crystal	symmetry	system	theory	remark	result
trigonal CVMo	P-3m1	4/4 SL	GGA-PBEsol	-	D(E) averaged from about 0.4 eV below to about 0.4 eV above EF 0.562 states/eV per atom
rock-salt HfN	Fm-3m	-	TASK	-	D(E) averaged from about 0.4 eV below to about 0.4 eV above EF 0.279 states/eV per atom
hcp Ag	P6_3/mmc	-	rSCAN	-	D(E) averaged from about 0.4 eV below to about 0.4 eV above EF 0.265 states/eV per atom
tetragonal Mg-Hf-In compound MgHf2In	P4/mmm	-	r²SCAN+SOC	-	D(E) averaged from about 0.4 eV below to about 0.4 eV above EF 0.769 states/eV per atom
tetragonal Nb-Fe compound Nb2Fe	I4/mcm	-	MS-PBEl	-	D(E) averaged from about 0.4 eV below to about 0.4 eV above EF 1.094 states/eV per atom
HfZrB4	P6/mmm	2 + 2 superlattice	DFT-LDA	-	D(E) averaged from about 0.4 eV below to about 0.4 eV above EF 0.098 states/eV per atom
cubic Mg-Nb-Co compound MgNbCo2	Fm-3m	-	HSE	-	D(E) averaged from about 0.4 eV below to about 0.4 eV above EF 0.516 states/eV per atom; spin polarisation near the Fermi level -14.21 %; maximum atom-resolved spin moment 1.833 Bohr magnetons
monoclinic hafnium zirconium titanium nitride (HfZrTiN)	Cm	1/1 SL	BEEF-vdW	-	D(E) averaged from about 0.4 eV below to about 0.4 eV above EF 0.762 states/eV per atom
monoclinic ordered Zr0.5Ti0.5Te2	C2/m	-	SCAN	-	D(E) averaged from about 0.4 eV below to about 0.4 eV above EF 0.394 states/eV per atom
orthorhombic manganese iron germanide (Mn3Fe3Ge2)	Pmmm	1/1 SL	r²SCAN	-	D(E) averaged from about 0.4 eV below to about 0.4 eV above EF 0.839 states/eV per atom; spin polarisation near the Fermi level -8.43 %; maximum atom-resolved spin moment 2.716 Bohr magnetons
Hf3Si	Pm-3n	-	MVS	-	D(E) averaged from about 0.4 eV below to about 0.4 eV above EF 0.965 states/eV per atom
rhombohedral Ta-W-Au compound Ta3W3Au2	R32	1/1 SL	HSE	-	D(E) averaged from about 0.4 eV below to about 0.4 eV above EF 0.809 states/eV per atom
Cu	P6/mmm	-	GGA-PBEsol	-	D(E) averaged from about 0.4 eV below to about 0.4 eV above EF 0.307 states/eV per atom
tetragonal RhCaSiN	P4/nmm	-	GGA-PBEsol	-	D(E) averaged from about 0.4 eV below to about 0.4 eV above EF 0.181 states/eV per atom
rhombohedral lithium samarium selenide (LiSmSe2)	R-3m	-	MVS	-	D(E) averaged from about 0.4 eV below to about 0.4 eV above EF 0.829 states/eV per atom; spin polarisation near the Fermi level 87.41 %; maximum atom-resolved spin moment 5.033 Bohr magnetons
hexagonal Ti-Pd-Al compound TiPd2Al	P6_3/mmc	-	TPSS	-	D(E) averaged from about 0.4 eV below to about 0.4 eV above EF 0.687 states/eV per atom
monoclinic Ba-Ni-Pd-Ga compound BaNiPdGa	P2/m	1/1 SL	optPBE-vdW	-	D(E) averaged from about 0.4 eV below to about 0.4 eV above EF 0.566 states/eV per atom
CaLaSe2	P4/mmm	-	vdW-DF-cx	-	D(E) averaged from about 0.4 eV below to about 0.4 eV above EF 0.349 states/eV per atom
trigonal yttrium hafnium carbide (YHf2C3)	P-3m1	-	HSE	-	D(E) averaged from about 0.4 eV below to about 0.4 eV above EF 0.275 states/eV per atom
rhombohedral Sc4As2BiSb	R-3m	2/2 SL	vdW-DF3-opt2	-	D(E) averaged from about 0.4 eV below to about 0.4 eV above EF 0.252 states/eV per atom
monoclinic Sr-In-Sn compound Sr2In2Sn3	C2/m	-	rMS-RPBEl	-	D(E) averaged from about 0.4 eV below to about 0.4 eV above EF 0.400 states/eV per atom
beta-Cr2N	P-31m	-	GGA-PBEsol	-	D(E) averaged from about 0.4 eV below to about 0.4 eV above EF 1.046 states/eV per atom
Zr2TiSnS2Se6	Cm	1 + 1 superlattice	rVV10	-	D(E) averaged from about 0.4 eV below to about 0.4 eV above EF 0.227 states/eV per atom
AlInSe2	P4/mmm	1 + 1 superlattice	MS-B86bl	-	D(E) averaged from about 0.4 eV below to about 0.4 eV above EF 0.432 states/eV per atom
trigonal Sr2Ag2AsBi	P3m1	-	r²SCAN	doubtful	D(E) averaged from about 0.4 eV below to about 0.4 eV above EF 0.058 states/eV per atom
monoclinic Y2La2PTeSe2	Pm	1/1 SL	GGA-PBEsol	-	D(E) averaged from about 0.4 eV below to about 0.4 eV above EF 0.425 states/eV per atom
CdHgSe2	P4/nmm	4 + 4 superlattice	DFT-LDA	-	D(E) averaged from about 0.4 eV below to about 0.4 eV above EF 0.415 states/eV per atom
tetragonal Y-Ag-Au-Mg compound Y4AgAuMg2	P4/mmm	1/1 SL	LAK	-	D(E) averaged from about 0.4 eV below to about 0.4 eV above EF 0.757 states/eV per atom
orthorhombic Zn2Ru2Y4BC	Pmma	2/2 SL	r²SCAN+SOC	-	D(E) averaged from about 0.4 eV below to about 0.4 eV above EF 0.433 states/eV per atom
tetragonal ordered Co3Al0.5Ga0.5	P4/nmm	2/2 SL	GGA-PBEsol	-	D(E) averaged from about 0.4 eV below to about 0.4 eV above EF 1.300 states/eV per atom; spin polarisation near the Fermi level -61.48 %; maximum atom-resolved spin moment 1.579 Bohr magnetons
orthorhombic PdNiCaGeSi	Pma2	2/2 SL	MS-PBEl	-	D(E) averaged from about 0.4 eV below to about 0.4 eV above EF 0.496 states/eV per atom
trigonal nickel aluminum silicide (Ni2AlSi2)	P-3m1	-	GGA-PBEsol	-	D(E) averaged from about 0.4 eV below to about 0.4 eV above EF 0.300 states/eV per atom